Simulation summary

Ca3Ti2O7 [Imm2, No. 44] by r2SCAN meta-GGA → K/G 1.71, longitudinal sound velocity 7.97 km/s, transverse speed of sound 4.57 km/s, Debye velocity 5.07 km/s, ΘD 658 K, minimum lattice thermal conductivity 1.8 W/mK
SnSO4 [Pnma, No. 62] by r2SCAN+rVV10 → K/G 1.80, longitudinal sound velocity 3.46 km/s, transverse speed of sound 1.95 km/s, Debye velocity 2.17 km/s, ΘD 270 K, minimum lattice thermal conductivity 0.71 W/mK
ScZrMn4 [F-43m] by r2SCAN meta-GGA (remark: metallic, and in good metals electrons carry most of the heat) → K/G 0.97, longitudinal sound velocity 5.41 km/s, transverse speed of sound 3.57 km/s, Debye velocity 3.90 km/s, ΘD 457 K, minimum lattice thermal conductivity 1.1 W/mK
Y2NbRu5B2 [P4/mbm, No. 127] by r2SCAN meta-GGA (remark: metallic, and in good metals electrons carry most of the heat) → K/G 2.06, longitudinal sound velocity 6.18 km/s, transverse speed of sound 3.36 km/s, Debye velocity 3.74 km/s, ΘD 458 K, minimum lattice thermal conductivity 1.2 W/mK
La4IrS3 [I4/mmm, No. 139] by r2SCAN+rVV10 (remark: metallic, and in good metals electrons carry most of the heat) → K/G 2.15, longitudinal sound velocity 4.14 km/s, transverse speed of sound 2.22 km/s, Debye velocity 2.48 km/s, ΘD 249 K, minimum lattice thermal conductivity 0.54 W/mK
Zr2IrZn [Amm2] by r2SCAN meta-GGA (remark: metallic, and in good metals electrons carry most of the heat) → K/G 2.83, longitudinal sound velocity 4.74 km/s, transverse speed of sound 2.33 km/s, Debye velocity 2.61 km/s, ΘD 293 K, minimum lattice thermal conductivity 0.74 W/mK
C6H16BrN [P21, No. 4] by r2SCAN+rVV10 → K/G 2.21, longitudinal sound velocity 3.53 km/s, transverse speed of sound 1.87 km/s, Debye velocity 2.09 km/s, ΘD 302 K, minimum lattice thermal conductivity 0.95 W/mK
Ru2TiGa [P4/mmm] by r2SCAN meta-GGA (remark: metallic, and in good metals electrons carry most of the heat) → K/G 2.25, longitudinal sound velocity 6.19 km/s, transverse speed of sound 3.27 km/s, Debye velocity 3.65 km/s, ΘD 453 K, minimum lattice thermal conductivity 1.2 W/mK
La2CoGaC [P4/mmm, No. 123] by r2SCAN meta-GGA (remark: metallic, and in good metals electrons carry most of the heat) → K/G 1.88, longitudinal sound velocity 4.67 km/s, transverse speed of sound 2.60 km/s, Debye velocity 2.90 km/s, ΘD 311 K, minimum lattice thermal conductivity 0.71 W/mK
C3H5N5O6 [P-1, No. 2] by r2SCAN+rVV10 → K/G 2.66, longitudinal sound velocity 4.05 km/s, transverse speed of sound 2.03 km/s, Debye velocity 2.28 km/s, ΘD 321 K, minimum lattice thermal conductivity 1.0 W/mK
Ag2PdO2 [Immm] by r2SCAN meta-GGA → K/G 5.20, longitudinal sound velocity 3.92 km/s, transverse speed of sound 1.53 km/s, Debye velocity 1.74 km/s, ΘD 217 K, minimum lattice thermal conductivity 0.68 W/mK
YSc3Mg3 [P63/m, No. 176] by r2SCAN meta-GGA (remark: metallic, and in good metals electrons carry most of the heat) → K/G 1.98, longitudinal sound velocity 5.32 km/s, transverse speed of sound 2.92 km/s, Debye velocity 3.26 km/s, ΘD 331 K, minimum lattice thermal conductivity 0.72 W/mK
Cu4InGa [F-43m, No. 216] by r2SCAN meta-GGA (remark: metallic, and in good metals electrons carry most of the heat) → K/G 2.45, longitudinal sound velocity 4.64 km/s, transverse speed of sound 2.39 km/s, Debye velocity 2.67 km/s, ΘD 332 K, minimum lattice thermal conductivity 0.91 W/mK
U2OsC2 [I4/mmm] by r2SCAN meta-GGA (remark: metallic, and in good metals electrons carry most of the heat) → K/G 3.18, longitudinal sound velocity 4.22 km/s, transverse speed of sound 1.99 km/s, Debye velocity 2.24 km/s, ΘD 270 K, minimum lattice thermal conductivity 0.75 W/mK
PtNb8S20 [C2/m, No. 12] by r2SCAN+rVV10 (remark: metallic, and in good metals electrons carry most of the heat) → K/G 1.84, longitudinal sound velocity 3.99 km/s, transverse speed of sound 2.24 km/s, Debye velocity 2.49 km/s, ΘD 274 K, minimum lattice thermal conductivity 0.64 W/mK
LaPdScS3 [P21/m, No. 11] by r2SCAN meta-GGA (remark: metallic, and in good metals electrons carry most of the heat) → K/G 2.71, longitudinal sound velocity 4.87 km/s, transverse speed of sound 2.42 km/s, Debye velocity 2.72 km/s, ΘD 297 K, minimum lattice thermal conductivity 0.73 W/mK